RbScTl2I6 (R3), Mg substituting for Tl (site 1 of 2), 1 in 6 by PBEsol => calculated maximum bandgap in the neighbourhood of the Fermi energy 1.976 eV, calculated energy gap between occupied and unoccupied states 0.000 eV
Ba$_{2}$H$_{2}$O$_{2}$ClI (P3m1, trigonal), Se$_{\mathrm{Cl}}$, substitution level 1/4 by DD-PBE0 => calculated maximum bandgap in the neighbourhood of the Fermi energy 4.172 eV, net spin magnetization integrated over the cell 1 μ_B, largest on-site spin moment 0.526 μ_B
SnMgSi$_{2}$O$_{6}$, neutral Mg$_{\mathrm{Si}}$ in a sheet, 30 atoms/cell by HSE06 => calculated maximum bandgap in the neighbourhood of the Fermi energy 3.672 eV, calculated energy gap between occupied and unoccupied states 0.083 eV, net spin magnetization integrated over the cell 2 μ_B, largest on-site spin moment 0.220 μ_B
K2NiF4-type Ca$_{2}$SiO$_{4}$, Ni$_{\mathrm{Ca}}$, 10% Ni-doped by revPBE0 => calculated maximum bandgap in the neighbourhood of the Fermi energy 4.948 eV, calculated energy gap between occupied and unoccupied states 4.948 eV, net spin magnetization integrated over the cell 2 μ_B, largest on-site spin moment 1.762 μ_B
AlGa$_{5}$N$_{5}$P (Cm, monoclinic) by r2SCANh => calculated maximum bandgap in the neighbourhood of the Fermi energy 0.795 eV, calculated energy gap between occupied and unoccupied states 0.795 eV
GeO, Al substituting for Ge in a sheet, 6.25% Al by HISS => calculated maximum bandgap in the neighbourhood of the Fermi energy 2.131 eV, calculated energy gap between occupied and unoccupied states 2.131 eV, net spin magnetization integrated over the cell 1 μ_B, largest on-site spin moment 0.100 μ_B
Ga$_{4}$In$_{3}$P$_{4}$As$_{3}$ (R3m, rhombohedral), neutral V$_{\mathrm{Ga}}$ (next to 4 As), 42 atoms/cell by OFR2 (remark: doubtful: the moment doesn't fit the electron count, so bands are partly filled on this k-mesh) => calculated maximum bandgap in the neighbourhood of the Fermi energy 0.317 eV, calculated energy gap between occupied and unoccupied states 0.000 eV
VCaNaO$_{4}$ (Cmcm, orthorhombic), Zr$_{\mathrm{V}}$, substitution level 1/4 by r2SCAN => calculated maximum bandgap in the neighbourhood of the Fermi energy 3.387 eV, calculated energy gap between occupied and unoccupied states 0.000 eV
FeLiO$_{3}$ (R-3, rhombohedral), Co$_{\mathrm{Fe}}$, substitution level 1/8 by PBEsol (remark: doubtful) => calculated maximum bandgap in the neighbourhood of the Fermi energy 0.209 eV
La$_{2}$H$_{2}$Cl$_{3}$I (P3m1, trigonal), neutral Cl$_{\mathrm{i}}$, 32 atoms/cell by r2SCAN+rVV10 => calculated maximum bandgap in the neighbourhood of the Fermi energy 3.384 eV, calculated energy gap between occupied and unoccupied states 0.000 eV
NbTa$_{3}$K$_{4}$O$_{12}$ (R-3m, rhombohedral) by r2SCAN => calculated maximum bandgap in the neighbourhood of the Fermi energy 2.407 eV, calculated energy gap between occupied and unoccupied states 2.407 eV
TiLa$_{2}$MgO$_{6}$ (C2/m, monoclinic), neutral Mg$_{\mathrm{La}}$, 30 atoms/cell by DSH (remark: doubtful) => calculated maximum bandgap in the neighbourhood of the Fermi energy 3.915 eV